| formula | system | theory | remark | E_act (adsorbed reactants → TS) [eV] | relative TS energy (separated reactants = 0) [eV] | reverse barrier from the adsorbed products [eV] |
|---|---|---|---|---|---|---|
| α-cristobalite SiO2(101) with a surface NH2 density of 4.9 nm⁻² | etch step (*O)SiF3 + Cl2(g) → *OCl + SiClF3(g) (Cl2 breaking the last Si-O back bond; once the site has reacted with 2 HF), A_cell = 1.63 nm² | RPBE//r2SCAN+rVV10 | r2SCAN+rVV10 missed its lab check on barriers; a lower path may exist; the surface is metastable, as it has a lower form | 3.11 | 2.98 | 1.47 |